Calculated properties

* Ga₂Sr₃As₄ (C2/c, no. 15): HSE06 calculated energy band gap 1.36 eV
* LiNi4Sb12 (Im-3): r²SCAN+rVV10 magnetic moment 0.00 μ_B/atom
* CoHf₃(010) surface (Cmcm, no. 63), no spin: PBEsol work function 4.19 eV
* Sc₇Y₈SbO₂₄ (P-1, no. 2): r²SCAN0 magnetic moment 0.00 μ_B/atom
* paraelectric Al₂BaO₄: r²SCAN+rVV10 crystal density 4.11 g/cm^3, formation energy with respect to competing phases -13 meV/atom, atomization energy per atom 6.38 eV per atom [expt.: Al2BaO4 (P63): density = 3.99 g/cm³]
* RuY₂O₆(001) surface (P2₁/c, no. 14): r²SCAN+rVV10 surface energy per unit area 0.96 J/m^2
* Ni₂TbGe₂ (I4/mmm, no. 139), face: (0 0 1): r2SCAN minimum surface energy among terminations of the (001) plane 1.21 J/m^2, work function of the most stable (001) termination 4.48 eV
* cubic perovskite TiCaO₃(001) surface: r2SCAN surface energy per unit area 1.17 J/m^2
* Cu₃Pd₂(111) surface (P4/mmm, no. 123): r2SCAN work function 4.83 eV
* FeAl3Si2 (Pbcn), (110) surface: the study of adsorption in HSE06 (starting from r²SCAN's structures) (remark: on one of two sides that nearly tie) DFT-HSE06 adsorption energy of atomic chlorine -1.622 eV
* chalcopyrite GaCuTe₂ (I-42d, no. 122): derived from a search for surface states (r²SCAN+rVV10) (remark: may differ on a face or cut of like energy) bulk bandgap retention at the surface with a semilocal functional 100 %
* AuPtLa (Pmma, no. 51): r²SCAN+rVV10 calculated energy band gap 0.00 eV
* MoMg₃N₄ (Pmn2₁, no. 31): r²SCAN+U, scaled to measurement photoluminescence (PL) emission energy of divalent manganese from r2SCAN with a Hubbard U correction 2.18 eV
* Bi₂TlAu₂(20-1) surface (C2/m, no. 12), slab: large: r²SCAN+rVV10 adsorption energy of S from the exchange-correlation functional chosen for this run -0.32 eV
* HfGeTe₃(101) surface (Pnma, no. 62): r²SCAN+rVV10 surface energy per unit area 0.21 J/m^2
* Zr8CN7 (Fm-3m), no spin: r2SCAN calculated energy band gap 0.00 eV